First-principles data

ordered MgSe0.5S0.5 in P4/nmm, no. 129, SL with (m, n) = (2, 2); DFT-PBEsol; volume: 18.8 Å³ per atom
Ag2CuAuPd2Sn2 in Pm, no. 6, SL with (m, n) = (2, 2); AM05; density of states within about 0.4 eV of the Fermi level: 0.354 states/eV per atom
ordered ReMoSSe2.5Te0.5 in P3m1, no. 156, SL with (m, n) = (2, 2); DFT-PBEsol (remark: doubtful: it includes the strain energy of another functional's geometry); energy of formation: -0.40 eV per atom
tetragonal PbTiO3; DFT-PBE; hole mass (harmonic mean over directions): 0.604 m_e
HfScN2 in P4/nmm, no. 129, SL with (m, n) = (2, 2); DFT-PBE; density: 9.004 g/cm³; mean distance to the nearest neighbour: 2.221 Å; lattice constant a: 3.200 Å; lattice constant c: 9.058 Å; mean distance from Hf to its 6 nearest neighbours: 2.262 Å; mean distance from Sc to its 6 nearest neighbours: 2.266 Å
Ag2In5Sn in P4mm, no. 99; DFT-r2SCAN; density: 7.983 g/cm³; mean distance to the nearest neighbour: 3.071 Å; lattice constant a: 3.222 Å; lattice constant c: 18.21 Å; mean distance from Ag to its 12 nearest neighbours: 3.091 Å
ordered In0.5Ga0.5Se, freestanding sheet, two stacked monolayers, same orientation, selenium over hollow sites; r2SCAN+D3(BJ) (remark: doubtful); electron affinity: 4.64 eV
ZnCdHg4S2Te4 in P3m1, 1 + 1 superlattice; Stillinger-Weber (force field); elastic constant C44: 17.12 GPa
Ga3P2As in P-4m2, no. 115; DFT-PBEsol; hole mass (harmonic mean over directions): 0.170 m_e
AgCuPdSn in Pmn21, no. 31; DFT-PBE; calculated band gap: 0.00 eV
ordered NiCuAl0.5In0.5 in P3m1, no. 156, SL with (m, n) = (1, 1); PW91; density of states within about 0.4 eV of the Fermi level: 0.643 states/eV per atom
In2Ga4AsPSb4 in P3m1, no. 156, SL with (m, n) = (1, 1); PBE+D3; calculated band gap: 0.00 eV
ordered CoGe0.5Si0.5 in Pmn21, no. 31; rSCAN (remark: doubtful: it includes the strain energy of another functional's geometry); energy of formation: -0.24 eV per atom
InSe, freestanding sheet, bilayer, parallel stacking, Se over In; r2SCAN+rVV10; binding energy of the two layers: 0.235 J/m²
WS2, freestanding sheet, bilayer, one layer rotated by 180°, S at the hollow site; r2SCAN+rVV10; ionization potential: 5.56 eV
ordered Sn0.5Ge0.5Se0.5S0.5 in Pm, no. 6, SL with (m, n) = (2, 2); DFT (LDA) (remark: doubtful); mean electron mass: 0.26 electron masses